When monoclinic (P21/c) ZrO2 with Si on 12.5% of the cation sites (stress-free, one quasi-random Zr28Si4O64 cell) is calculated with HSE (remark: not checked against measurements; the monoclinic phase is strongly distorted; a more distorted form of the stress-free monoclinic phase is lower), the mean optical permittivity is 4.37.